DFT results

At the harmonic transition-state theory on r²SCAN+rVV10//rev-vdW-DF2 level, C2H2* dissociation to 2 CH* on Rh(100) (remark: the same calculation in rev-vdW-DF2 missed its lab check on barriers) shows a log10 k_fwd (s⁻¹) at 200 °C of 1.0, a log10 k_fwd (s⁻¹) at 300 °C of 3.1, a log10 k_fwd (s⁻¹) at 400 °C of 4.6, a log10 of the backward rate constant in site⁻¹ s⁻¹ at 300 °C and unit coverages of -3.6 and a log10 of the fraction of gas-phase collisions with the surface that lead to reaction at 300 °C of 0.0.
According to harmonic transition-state theory on RPBE//rev-vdW-DF2, CCCHO* → HCO* + C2* on Ir(100) has a log10 k_fwd (s⁻¹) at 200 °C of 5.4, a log10 k_fwd (s⁻¹) at 300 °C of 6.8, a log10 k_fwd (s⁻¹) at 400 °C of 7.8 and a log10 of the backward rate constant in site⁻¹ s⁻¹ at 300 °C and unit coverages of 7.5.